compound  space group  case  functional  remark  core-level Ta 4f binding-energy shift (relative to Ta on Hf's site at charge +1) [eV]  initial-state part of the Ta 4f shift (relative to Ta on Hf's site at charge +1) [eV]  final-state (screening) part of the Ta 4f shift (relative to Ta on Hf's site at charge +1) [eV]
HZO  Pc  Ta–F complex (Ta_Hf–F_O), polar orthorhombic phase, Hf and Zr in alternate (001) planes, charge -2, on the O site with 2 Hf at 2.13 to 2.25 Å and 2 Zr at 2.13 to 2.26 Å, atom: Ta with 6 O at 2.02 to 2.60 Å and 1 Zr at 2.93 Å, part of the defect  r2SCAN ΔSCF  such values missed their lab check, which had only other elements; the frozen core may make Ta's shifts 10 to 20% too large  -3.59  -2.86  -0.73